HSE06 hybrid DFT run on O vacancy decorated with 2 H atoms in the interfacial region of SiO2 on the polar faces of GaN, amorphous SiO2 on GaN(0001) (Ga face), interface no. 1, 2.5 Å from the interface into the SiO2 (remark: one site in one model; the defect moves or rebonds away from this site; not checked against measurements) finished: reaction energy ΔE of passivation by atom exchange with H2 molecules, for a Fermi level in the middle of the GaN band gap (ΔE < 0 if exothermic) = -1.18 eV
HISS run on O vacancy with added H near the amorphous ZrO2/amorphous Al2O3 interface, a-ZrO2 side of interface 1, d = 0.6 Å (remark: one site in one model; a lower structure may be missing; the passivant doesn't stay bonded at the defect; a nearby site is lower; a lower state of another sort isn't counted; includes a wider rearrangement of the stack; its depth differs with its charge; not checked against measurements) finished: ΔE of the passivation reaction with H2 molecules as reference, EF = midgap of a-ZrO2 (ΔE < 0 exothermic) = -0.62 eV
r2SCAN meta-GGA run on HfO2/SiO2 on Si(110), Si dangling bond (backed by three Si, a centre of the Pb family) with added H near the interface, 0.6 Å into the Si from interface 4, the lower (110) face of Si against SiO2 (remark: one site in one model; a lower structure may be missing; the same calculation in HSE06 missed its lab check) finished: reaction energy ΔE for passivation with a reservoir of H2 molecules (Fermi level in the middle of the silicon band gap, negative when exothermic) = -1.10 eV
HSE06 hybrid DFT run on Al on Si's site with added H near the interface of SiO2 on the polar faces of 4H-SiC, 3.2 Å into the 4H-SiC from interface 1, the Si face, (0001), of 4H-SiC against SiO2 (remark: one site in one model; not checked against measurements) finished: ΔE_pass (molecular H2 reference, EF at 4H-SiC midgap, negative if exothermic) = 0.73 eV
r2SCAN meta-GGA run on an O vacancy with added H near the interface of amorphous Al2O3 on ZnO(11-20), 0.5 Å into the ZnO from interface 1 (remark: one site in one model; the passivant doesn't stay bonded at the defect; its depth differs with its charge; not checked against measurements) finished: reaction energy ΔE of passivation by atom exchange with H2 molecules, for a Fermi level in the middle of the ZnO band gap (ΔE < 0 if exothermic) = -1.32 eV
HSE06 hybrid DFT run on P replacing one Si atom near the interface of the Si4O5N2/Si(001) stack after H addition, 7.7 Å from interface 1 on the Si side (remark: one site in one model; not checked against measurements) finished: reaction energy ΔE for passivation with a reservoir of H2 molecules (Fermi level in the middle of the silicon band gap, negative when exothermic) = 1.07 eV
HISS run on an O vacancy with added H near the interface of amorphous Al2O3 on amorphous In3GaZn2O8, 1.3 Å into the amorphous Al2O3 from interface 1 (remark: one site in one model; the defect moves or rebonds away from this site; a lower state of another sort isn't counted; a lower structure may be missing; the passivant doesn't stay bonded at the defect; includes a wider rearrangement of the stack; not checked against measurements) finished: ΔE of the passivation reaction with H2 molecules as reference, EF = midgap of a-In3GaZn2O8 (ΔE < 0 exothermic) = -2.21 eV
HISS run on N vacancy with added H near the interface of Si3N4 on the polar faces of GaN, amorphous Si3N4 on GaN(0001) (Ga face), interface no. 1, 1.5 Å from the interface into the Si3N4 (remark: one site in one model; the defect moves or rebonds away from this site; the passivant doesn't stay bonded at the defect; not checked against measurements) finished: reaction energy ΔE of passivation by atom exchange with H2 molecules, for a Fermi level in the middle of the GaN band gap (ΔE < 0 if exothermic) = -0.54 eV
HISS run on C on O's site with added H near the interface of amorphous Al2O3 on β-Ga2O3(-201), 0.8 Å into the β-Ga2O3 from interface 1 (remark: one site in one model; the defect moves or rebonds away from this site; the passivant doesn't stay bonded at the defect; an unsure charge correction; not checked against measurements) finished: passivation reaction energy (negative if exothermic) exchanging atoms with H2 molecules (Fermi level at mid-gap of β-Ga2O3) = -0.89 eV
HISS run on Al vacancy with added H near the amorphous Al2O3/amorphous InGaZnO4 interface, a-Al2O3 side of interface 1, d = 1.8 Å (remark: one site in one model; the passivant doesn't stay bonded at the defect; its depth differs with its charge; not checked against measurements) finished: ΔE of the passivation reaction with H2 molecules as reference, EF = midgap of a-InGaZnO4 (ΔE < 0 exothermic) = -3.04 eV
HSE06 hybrid DFT run on P replacing one Si atom near the interface of the HfO2/Si(001) stack after H addition, 0.4 Å inside the Si from interface 1, where its top (001) surface meets HfO2 (remark: one site in one model; includes a wider rearrangement of the stack; not checked against measurements) finished: reaction energy ΔE for passivation with a reservoir of H2 molecules (Fermi level in the middle of the silicon band gap, negative when exothermic) = 0.48 eV
r2SCAN meta-GGA run on a Si vacancy with added 4 H near the interface of SiO2 on Si0.75Ge0.25(001) strained to Si, 3.5 Å into the Si0.75Ge0.25 from interface 1 (remark: one site in one model; a nearby site is lower; a lower state of another sort isn't counted; includes a wider rearrangement of the stack; not checked against measurements) finished: reaction energy ΔE of passivation by atom exchange with H2 molecules, for a Fermi level in the middle of the Si0.75Ge0.25 band gap (ΔE < 0 if exothermic) = -2.68 eV